AgTiS2 (R-3m) by r2SCAN → N(EF) 0.43 per eV per atom